gas-phase reaction MoOBr3 → MoOBr2 + Br by CCSD(T)//PBE0-D3(BJ) (remark: not checked against measurements) → ΔH_rxn at 298 K 261.5 kJ/mol
gas-phase reaction CoCl2(tmeda) + H2 → CoHCl(tmeda) + HCl, tmeda: tetramethylethylenediamine by ωB97M-V//PBE0-D3(BJ) in PySCF (remark: not checked against measurements) → heat of reaction at 298 K (ΔH, negative if exothermic) 168.5 kJ/mol
gas-phase reaction Ta(NtBu)(NEtMe)3 + SiH4 → Ta(NtBu)H(NEtMe)2 + SiH3(NEtMe) by ωB97M(2)//PBE0-D3(BJ) (remark: not checked against measurements) → heat of reaction at 298 K (ΔH, negative if exothermic) 52.2 kJ/mol
gas-phase reaction Ag(OtBu) → Ag(OH) + Me2C=CH2 by PBE0-D3(BJ) (remark: not checked against measurements) → heat of reaction at 298 K (ΔH, negative if exothermic) 71.8 kJ/mol, reaction entropy at a temperature of 298 K and a pressure of 1 bar 172 J/(mol K)
gas-phase reaction TiCp2Cl2 + SiH4 → TiCp2HCl + SiH3Cl by ωB97M(2)//PBE0-D3(BJ) (remark: not checked against measurements) → heat of reaction at 298 K (ΔH, negative if exothermic) 38.9 kJ/mol
the gas-phase protolysis TaF5 + H2O2 → Ta(OOH)F4 + HF by r2SCAN-D4//ωB97X-D3(BJ) (remark: the same calculation in ωB97M-V missed its lab check on transition metals' reaction enthalpies) → heat of reaction ΔH at 298 K 13.8 kJ/mol
gas-phase reaction cyclo[C(CH3)(SiH3)CHCHCHCH] → cyclo[C(SiH3)CHCHCHCH] + CH3 by PBE0-D3(BJ) (remark: not checked against measurements) → ΔH_rxn at 298 K 295.4 kJ/mol, entropy change on reaction at a temperature of 298 K and a pressure of 1 bar 181 J/(mol K)
gas-phase reaction SbH2(NCO) → SbH + HNCO by ωB97M-V//PBE0-D3(BJ) (remark: not checked against measurements) → heat of reaction at 298 K (ΔH, negative if exothermic) 105.4 kJ/mol, Gibbs free energy of reaction at 298 K and 1 bar 66 kJ/mol, Gibbs free energy of reaction at 500 K and 1 bar 38 kJ/mol, Gibbs free energy of reaction at 700 K and 1 bar 10 kJ/mol
the gas-phase reaction CH3C(O)OH + Si(O)(OSiH3)2 → Si(OH)(OSiH3)2(OC(O)(CH3)), second reactant: a molecular model of a silanone, which is an Si=O; surface modeled: silica by CCSD(T)//ωB97X-D3(BJ) (remark: not checked against measurements) → heat of reaction ΔH at 298 K -301.1 kJ/mol
gas-phase reaction SiH2I2 + HF → SiHFI2 + H2 by ωB97M-V//PBE0-D3(BJ) → heat of reaction at 298 K (ΔH, negative if exothermic) -118.6 kJ/mol, Gibbs free energy of reaction at 298 K and 1 bar -113 kJ/mol, Gibbs free energy of reaction at 500 K and 1 bar -110 kJ/mol, Gibbs free energy of reaction at 700 K and 1 bar -107 kJ/mol
gas-phase reaction Al(N(CH3)2)2Cl → AlH(N(CH3)2)Cl + CH3NCH2 by RPBE//PBE0-D3(BJ) (remark: not checked against measurements) → ΔH_rxn at 298 K 120.4 kJ/mol
gas-phase reaction CoH(PF3)4 → Co(PF3)4 + H by r2SCAN+rVV10//PBE0-D3(BJ) (remark: not checked against measurements) → ΔH_rxn at 298 K 303.2 kJ/mol
VOCl₃ + SiH₄ → V(SiH₃)(OH)Cl₃ (addition, gas phase) by r2SCAN-D4//ωB97X-D3(BJ) (remark: not checked against measurements; a species has a lower, rearranged form) → heat of reaction ΔH at 298 K 103.8 kJ/mol
gas-phase reaction GeH3(OSiMe3) → GeH2 + SiMe3(OH) by r2SCAN-D4//PBE0-D3(BJ) (remark: not checked against measurements) → heat of reaction at 298 K (ΔH, negative if exothermic) 196.2 kJ/mol
gas-phase reaction Al(EtCp)I2 → Al(CH3)I2 + cyclo[C(CH2)CHCHCHCH] by PBE0-D3(BJ) (remark: not checked against measurements) → ΔH_rxn at 298 K 175.4 kJ/mol, entropy change on reaction at a temperature of 298 K and a pressure of 1 bar 194 J/(mol K)
gas-phase reaction Te(NEt2)2 + NH3 → Te(NH2)(NEt2) + HNEt2 by CCSD(T)//PBE0-D3(BJ) (remark: not checked against measurements) → heat of reaction at 298 K (ΔH, negative if exothermic) 12.4 kJ/mol
gas-phase conversion of SiF₄ to SiF₃OCHO via protonolysis by HCOOH with release of HF by PBE0-D3(BJ)//ωB97X-D3(BJ) → heat of reaction ΔH at 298 K 55.6 kJ/mol
gas-phase reaction AlHF2 → AlF + HF by PBE0-D3(BJ) (remark: the same calculation in ωB97M-V missed its lab check) → ΔH_rxn at 298 K 226.3 kJ/mol, entropy change on reaction at a temperature of 298 K and a pressure of 1 bar 124 J/(mol K)
gas-phase reaction Ti(OEt)4 → TiH(OEt)3 + MeCHO by CCSD(T)//PBE0-D3(BJ) (remark: not checked against measurements) → heat of reaction at 298 K (ΔH, negative if exothermic) 212.1 kJ/mol
gas-phase reaction MoO2Br2 + Si(OH)(NH2)3 → MoO2(OSi(NH2)3)Br + HBr, second reactant: a molecular model of a silanol on nitride; surface modeled: silicon nitride by PBE0-D3(BJ)//ωB97X-D3(BJ) (remark: not checked against measurements; the new group bends back onto the metal, which a surface may not allow) → heat of reaction ΔH at 298 K -6.7 kJ/mol
gas-phase reaction HfCl4 + SiH3NHSiH3 → Hf(N(SiH3)2)Cl3 + HCl, second reactant: a molecular model of an imide bridge; surface modeled: silicon nitride by PW6B95-D3(BJ)//ωB97X-D3(BJ) (remark: not checked against measurements) → heat of reaction ΔH at 298 K 53.0 kJ/mol
the gas-phase oxidative addition Ru(CH2CHCH2)2 + SiH2Cl2 → RuH(CH2CHCH2)2(SiHCl2) by ωB97M-V//ωB97X-D3(BJ) (remark: this method missed its lab check on transition metals' reaction enthalpies) → heat of reaction ΔH at 298 K -184.6 kJ/mol, ΔG_rxn (100 °C, 1 bar) -115.8 kJ/mol, ΔG_rxn (200 °C, 1 bar) -97.0 kJ/mol, ΔG_rxn (300 °C, 1 bar) -78.4 kJ/mol, ΔG_rxn (400 °C, 1 bar) -59.8 kJ/mol
the gas-phase reaction Mo(NMe2)4 + H2O → Mo(NMe2)3(OH) + HNMe2 by r2SCAN-D4//PBE0-D3(BJ) (remark: not checked against measurements) → heat of reaction at 298 K (ΔH, negative if exothermic) -5.4 kJ/mol
gas-phase reaction SnH3(OEt) → SnH2 + EtOH by r2SCAN-D4//PBE0-D3(BJ) (remark: not checked against measurements) → heat of reaction at 298 K (ΔH, negative if exothermic) 104.9 kJ/mol